First-principles data

HSE03 run on GaInAs₂ [R3m, #160], keeping the InGaP₂ lattice finished: calculated bandgap energy = 0.98 eV [measured: Ga0.5In0.5As (alloy, F-43m): band gap = 0.72 eV (polycrystal, 300 K, direct, n = 5e16 to 2.5e18 cm-3, photoconductivity)]
DFT-r2SCAN run on NiPSe₃ [C2/m, #12], +3.6% (001) biaxial strain, out-of-plane dimension fixed (remark: not the ground state) finished: total magnetic moment per atom = 0.40 Bohr magnetons per atom
r2SCAN+D3(BJ) run on SnHf₂SSe₅ [P3m1, #156], uniaxial [112̄0] strain of +0.8% finished: ⟨ε⊥⟩ = -0.167 %
DFT-PBEsol run on GaZrSi₂ [I4/mmm, #139] finished: cell volume per atom = 15.8 Å^3/atom
DFT-HSE06 run on Hg₂Cd₃S₅ [R3m, #160], ε = -3% along [0001], all other strain components zero finished: calculated bandgap energy = 1.18 eV
DFT-PBEsol run on Al₃RhTi₂ [P3m1, #156] finished: electronic density of states near the Fermi level (within about 0.2 eV) = 0.603 states/eV per atom, Hill shear modulus = 44.25 GPa, VRH Young's modulus = 118.1 GPa, second-order elastic constant C11 = 174.3 GPa, second-order elastic constant C12 = 99.54 GPa, second-order elastic constant C13 = 64.05 GPa
DFT-PBEsol run on InCdTlI₂Br₄ [C2, #5] finished: formation enthalpy = -0.89 eV per atom
DFT-r2SCAN run on Y3PdAl5 [P-62m] finished: formation enthalpy = -0.73 eV per atom